| compound | space group | system | theory | remark | result |
|---|---|---|---|---|---|
| tetragonal (P42/nmc) ZrO2:Ca with Ca at a cation-site fraction of 9.38% and compensating V_O at an O-site fraction of 4.69% | - | stress-free, Zr29Ca3O61 SQS supercell, one configuration | HSE06 on r2SCAN+rVV10 geometries | not checked against measurements; the polar phase is strongly distorted | E_HOMO − E_HOMO(polar Pca2_1 phase), anion-aligned -0.11 eV; CBO with respect to the polar Pca21 phase, aligned at the anions 0.47 eV |
| BeO | #186 | prismatic SF lying in the (11-20) plane, one half-crystal displaced by 1/2[1-101] relative to the other | r²SCAN | not checked against measurements | fault energy per unit area 1139 mJ/m² |
| isolated neutral S–Au diatomic system | - | lowest electronic state found, head-on collision, vs. center-of-mass energy | scalar-relativistic PBE0 | not checked against measurements | closest-approach distance at 1000 eV 0.599 Å; closest-approach distance at 3000 eV 0.4204 Å |
| second transition state in the aqueous cleavage of the Si-N bond of Si(NH2)3-N(SiH3)2 (a cluster model of silicon nitride) by water (helped by ethylenediamine) | - | 3 further explicit waters, etchant at 1 mol/L, associative path; at this point: H transfer | B3LYP-D4/C-PCM | - | interatomic distance r(Si-N) for the bond to the departing group 1.791 Å; imaginary frequency magnitude 1064 cm⁻¹ |
| gas-phase dissociative electron attachment e⁻ + GeH(OMe) → Ge(OMe) + H⁻ | - | - | ωB97M-V//ωB97X-D3(BJ) | not checked against measurements | thermochemical threshold at 0 K 2.14 eV |
| Mo in place of one Pt atom in the top plane of the Pt(111) surface | - | - | RPBE on rescaled rev-vdW-DF2 geometries | the same calculation in rev-vdW-DF2 missed its lab check on pure metals | substitutional formation energy E_form (Mo supplied by solid molybdenum, Pt removed to solid platinum) -0.71 eV; segregation energy ΔE_seg referenced to a like site 4.6 Å beneath the surface (negative values favour this site) 1.04 eV |
| HF adsorbed on W(110), with half a layer of O in threefold hollows (2×1) | - | coverage 0.88 per nm², intact | rev-vdW-DF2 | not checked against measurements | binding energy to the surface (negative if bound) -0.32 eV |
| non-crystalline In–Ga–Zn oxide with [In]:[Ga]:[Zn] = 1:3:2 | - | In atom (neighbours O at 2.08, 2.09, 2.16, 2.18 and 2.45 Å; nearest metal Ga at 3.08 Å; 5.64 Å from the defect) at an O vacancy (charge +1; the missing O was bonded to 1 In, 1 Ga and 1 Zn; nearest metals In at 2.3 Å, Zn at 2.3 Å, Ga at 2.6 Å, Zn at 3.2 Å and Ga at 3.6 Å) | r²SCAN | not checked against measurements; a learned potential made the glass; it may ionize in a larger cell; this method's Ga and In couplings were 30 to 70% too small in two measured radicals; the isotropic part lacks core polarization; this form is never the stable one in HSE06 | ¹¹⁵In hyperfine tensor average (A_xx + A_yy + A_zz)/3 149 MHz; A_min(¹¹⁵In) (hyperfine principal value of smallest magnitude) 149 MHz; second-strongest principal hyperfine coupling to the indium-115 nucleus 149 MHz; strongest principal hyperfine coupling to the indium-115 nucleus 150 MHz |
| dissociation of adsorbed CH3NC(CH2)NCH3 into CH3NC(CH2)NCH2* and H* on Si-terminated NiSi2(111) | - | - | rev-vdW-DF2 | the barrier may be too low, as DFT didn't follow the whole path | length of the breaking C-H bond in the transition state 1.94 Å; modulus of the imaginary harmonic frequency of the transition structure on a rigid slab 238 cm⁻¹; total net Bader charge of the adsorbed species in the TS geometry -1.57 e; ΔZPE‡ (forward) -0.15 eV |
| CaAg2Ge2 | #139 | after r2SCAN structural relaxation | LAK + Boltzmann transport with a constant relaxation time | the same calculation in r2SCAN missed its lab check on Hall coefficients for a constant mean free path; the mean Hall coefficient's sign depends on the scattering that is assumed | normal Hall coefficient at 295 K (low field along a, negative for n-type conduction) -1.46 ×10⁻¹⁰ m³/C; low-field ordinary Hall coefficient R_H at 295 K for B ∥ c -0.470 ×10⁻¹⁰ m³/C; directionally averaged low-field Hall coefficient R_0 at T = 295 K -1.13 ×10⁻¹⁰ m³/C |
| non-crystalline In–Ga–Zn oxide with [In]:[Ga]:[Zn] = 1:1:2 | - | Ga atom (with a share of the trapped electrons; neighbours O at 1.87, 1.87, 2.16 and 2.34 Å; nearest metal Ga at 2.68 Å; 1.59 Å from the defect) at an O vacancy (charge 0; the missing O was bonded to 2 Ga and 1 Zn; nearest metals Ga at 1.6 Å, Ga at 1.6 Å, Zn at 2.4 Å, Zn at 3.2 Å and Zn at 3.6 Å) | LAK ΔSCF on r2SCAN geometries | not checked against measurements; a learned potential made the glass | Ga 2p chemical shift in binding energy, referenced to the average of all Ga sites in the defect-free film -0.17 eV |
| bilayer of α-In2Se3 (fourfold side up) on α-In2Se3 (fourfold side down) in AbBcA AcBbA stacking | - | 2 GPa out-of-plane compression, bottom-to-top site notation, anions capitalized | LDA | not checked against measurements; a layer's own planes slip at some shifts, so it may keep its form only by symmetry | energy (enthalpy) relative to AbBcA BaCcB stacking 250.50 meV per unit cell; distance from the top atomic plane of the lower layer to the bottom atomic plane of the upper layer 3.400 Å |
| hcp Ru | P63/mmc | Cu on Ru's site | r²SCAN | the same calculation in PBEsol missed its lab check | minimum principal component of the elastic dipole tensor (positive = expansive) -3.0 eV; middle principal value of the elastic dipole tensor P_ij (positive = expands the crystal) -3.0 eV; largest eigenvalue of the defect force-dipole tensor (positive when the defect expands the lattice) -1.9 eV |
| cluster of 5 W atoms on TiN(111) where the next N layer is replaced in full by F | - | lowest-energy structure found, unreacted with the surface | RPBE | the same calculation in r2SCAN+rVV10 missed its lab check; a larger cell may hold a lower, longer shape; rests on an intact structure that is metastable against reacting with the surface; a cluster changed between flat and heaped in this method; an idealized termination | energy gain per atom on clustering of isolated adatoms (positive if clustering is favorable) 4.08 eV; energy required to detach a single atom from the cluster onto the bare surface as an isolated adatom 6.06 eV; formation energy per metal atom (reference: bulk metal) 3.54 eV; E_b/n relative to isolated gas-phase atoms (positive = bound) 4.12 eV; E_frag (3 + 2 atoms, fragments adsorbed) 6.69 eV |
| Al7BN8 | #8 | As(i), ordered alloy, elemental reference states for all atomic chemical potentials | r2SCAN with HSE06 band edges | a lower state may be missing; not checked against measurements | formation energy ΔE_f with the Fermi level at the center of the bandgap 5.70 eV; preferred defect charge q with the electron chemical potential at mid-gap 1 e |
| amorphous gallium zinc oxide with an atomic Ga:Zn ratio of 2:1 | - | O atom (bonded to 2 Ga and 1 Zn; 3.84 Å from the defect) at an O vacancy (charge 0; the missing O was bonded to 3 Ga; nearest metals Ga at 1.4 Å, Ga at 1.6 Å, Ga at 2.3 Å, Ga at 3.4 Å and Zn at 3.4 Å) | HSE06 on r2SCAN geometries | such values missed their lab check; a learned potential made the glass; the sign means little, as η is near 1 | nuclear quadrupole coupling constant C_Q of ¹⁷O -4.59 MHz |